DFT results

When Cs2Sb (Pnma) is calculated with r2SCAN+rVV10, the hole eff. mass (a direction) is 1.2 mₑ, the hole effective mass along the b axis is 3.3 mₑ and the effective hole mass along the crystallographic c axis is 6.7 mₑ.
We ran r2SCAN+rVV10 on PbInI3 (R-3) and found that its ⟨q_Bader⟩(Pb) is 1.01 e, its ⟨q_Bader⟩(In) is 0.66 e and its ⟨q_Bader⟩(I) is -0.55 e.
We ran DFT-r2SCAN on Ti2IrAu (P4/mmm) and found that its fractional change in magnetic moment per fractional change in volume is 1.49 and its bulk modulus is 185 GPa.
When LaCeNi2Ge4 (Amm2) is calculated with DFT-r2SCAN, the ⟨q_Bader⟩(La) is 1.51 e, the ⟨q_Bader⟩(Ce) is 1.50 e, the ⟨q_Bader⟩(Ni) is -0.47 e and the ⟨q_Bader⟩(Ge) is -0.52 e.
We ran DFT-r2SCAN on Li3PdGa3O8 (R-3m) and found that its conduction-band effective mass is 0.93 mₑ.
We ran r2SCAN+rVV10 on C10H22N4S2 (P2_1/c) and found that its calculated smallest direct gap is 5.09 eV.
We ran r2SCAN+rVV10 on La6As2TeSe3 (C2/m) and found that its imaginary dielectric function ε2 (interband only) at 3 eV is 4.4 and its imaginary dielectric function ε2 (interband only) at 5 eV is 8.4.
We ran r2SCAN+rVV10 on CsCeTe4 (P4/nbm) and found that its net magnetic moment μ is 0.17 μB per atom.
When MgTiPt2Sb2 (I-42d) is calculated with r2SCAN shifted to the HSE06 gap, the calculated E_onset − Eg is 0.02 eV, the E_onset (direct absorption, α = 10/μm) is 1.38 eV, the α_dir(589 nm) is 40 per μm and the theoretical maximum power conversion efficiency of a 0.5 μm thick solar cell from direct absorption is 31.2 %.
When Ca6N3Br2Cl (P-3m1) is calculated with r2SCAN shifted to the HSE06 gap, the n(E ⊥ c) at 589 nm is 2.15 and the nc(589 nm) is 2.17.
We ran DFT-r2SCAN on La2Pt8As (Amm2) and found that its elastic stiffness constant C44 is 50.5 GPa, its elastic stiffness constant C55 is 71.5 GPa and its elastic stiffness constant C66 is 54.2 GPa.
We ran DFT-r2SCAN on La2HfPt4Si3 (P-4m2) and found that its enthalpy of formation is -1.15 eV per atom.
When NiHfTeO6 (P-31c) is calculated with r2SCAN+U, the NN Te–O separation is 1.93 Å, the NN Hf–O separation is 2.08 Å and the NN Ni–O separation is 2.16 Å.
When K2PbUTe4 (P2/m) is calculated with r2SCAN+rVV10 shifted to the HSE06 gap, the refractive index extrapolated to infinite wavelength is 2.64, the optical dielectric constant is 6.97, the n(589 nm) is 3.11, the long-wavelength Δn is 0.305, the Δn at 589 nm is 0.728 and the E_onset (direct absorption, α = 1/μm) is 1.97 eV.
When AgZn3 (P-6m2) is calculated with DFT-r2SCAN, the elastic stiffness constant C11 is 135 GPa, the elastic stiffness constant C12 is 79.0 GPa, the elastic stiffness constant C13 is 72.1 GPa, the elastic stiffness constant C33 is 173 GPa and the elastic stiffness constant C44 is 47.1 GPa.
When C12H18N4O6U (P-1) is calculated with r2SCAN+rVV10, the elastic stiffness constant C44 is 3.6 GPa, the elastic stiffness constant C55 is 13.3 GPa, the elastic stiffness constant C66 is 4.3 GPa, the elastic stiffness constant C14 is 2.1 GPa, the elastic stiffness constant C15 is 3.0 GPa and the elastic stiffness constant C16 is -1.3 GPa.